Compound & Space group & Method & Near-Fermi-level density of states (DOS, window half-width ≈ 0.2 eV) [states/eV per atom] & Fermi velocity averaged over the Fermi surface [10⁵ m/s] \\
\hline
HfPtPdCu & I-4m2, #119 & AM05 & 0.358 & 5.588 \\